With r2SCAN meta-GGA, we obtain for cubic SrTiO3 (Pm-3m) with Nb on 6.25% of the Ti sites (1.0×10²¹ cm⁻³) (periodic array of neutral dopants, at the undoped r2SCAN lattice, no spin-orbit coupling) (remark: not checked against measurements; forms that distort the whole host were lower) a mean energy of the Nb d level in the conduction band relative to the VBM of 4.82 eV, a minimum energy E_min of the Nb d-derived band in the CB (vs. VBM) of 4.80 eV, a top of the Nb-derived d level resonant in the conduction band, referenced to Ev of 4.84 eV, an occupancy of the Nb d level in the conduction band of 0.0 % and a weight on the Nb site of the Nb d level in the CB of 32 %.